Computed values

## monoclinic LaVO4, Cr-on-vanadium substitution, defect formation energy minimized over growth conditions
r²SCAN with HSE06 band edges results
formation energy at the VBM for charge state +1: -2.87 eV
formation energy at the VBM for charge state 0: 0.03 eV
formation energy at the VBM for charge state -1: 3.48 eV

## orthorhombic Zr3Co2Ir (Cmmm)
r2SCAN results
Ir quadrupolar coupling magnitude: 308 MHz
maximum iridium nuclear quadrupole resonance (NQR) frequency: 156 MHz

## monoclinic Ge3SeS2 (P21/m), n-type carriers
HSE06 + SOC results
maximum power factor per unit relaxation time (PF/τ) at 900 K: 97 ×10¹⁰ W/(m K² s)

## triclinic Bi4CoFe3O12 (P1)
r²SCAN+U results
μ_0M_s: 0.047 T

## monoclinic Hf4Fe2In5 (P2/m)
r2SCAN results
Curie temperature (Tc): 263 K
spin-wave stiffness: 704 meV Å²
micromagnetic exchange stiffness: 2.3 pJ/m

## BaAg2VS4 (I222)
r2SCAN results
Ag root mean square displacement (1D RMSD) at 298 K: 0.180 Å
Ba root mean square displacement (1D RMSD) at 298 K: 0.126 Å
V root mean square displacement (1D RMSD) at 298 K: 0.119 Å
S root mean square displacement (1D RMSD) at 298 K: 0.131 Å

## hexagonal YAl3C3 (P63/mmc), p-type transport
r²SCAN + SOC results
remark: The undoped crystal's own electrons and holes change the coefficient by 10 μV/K or more up to 10¹⁸ per cm³ at 300 K, up to 10¹⁹ at 600 K and up to 10²⁰ at 900 K, and the second set's often at heavier doping and lower temperature too. Those values, of which some even have their sign reversed, hang on the gap, and on giving electrons and holes the same relaxation time. r2SCAN usually makes a gap too narrow. HSE06 gives these bands a gap of 0.60 eV
Seebeck coefficient α for a doping density of 1e+21/cm³ at 300 K: 36 μV K⁻¹

## tetragonal Ta9VO25 (I-4), vanadium self-interstitial, defect formation energy minimized over growth conditions
r²SCAN with HSE06 band edges results
remark: further charges may be stable
formation energy at the VBM for charge state +1: 0.10 eV

## tetragonal HfFeGe (I4/mmm)
r2SCAN results
Curie–Weiss temperature: 1540 K

## monoclinic Y2GeO5 (C2/c), p-type transport
r²SCAN + SOC results
maximum power factor per unit relaxation time (PF/τ) at 600 K: 11 ×10¹⁰ W/(m K² s)
maximum power factor per unit relaxation time (PF/τ) at 900 K: 12 ×10¹⁰ W/(m K² s)

## petedunnite (CaZnSi2O6) (C2/c), holes
HSE06 + SOC results
Seebeck coefficient α for a doping density of 1e+18/cm³ at 300 K: 662 μV K⁻¹
Seebeck coefficient α for a doping density of 1e+19/cm³ at 300 K: 464 μV K⁻¹
Seebeck coefficient α for a doping density of 1e+20/cm³ at 300 K: 270 μV K⁻¹
Seebeck coefficient α for a doping density of 1e+21/cm³ at 300 K: 98 μV K⁻¹

## monoclinic Ag2CdGeTe3Se (Cm)
GW (G₀W₀@HSE06) results
computed electronic band gap: 0.85 eV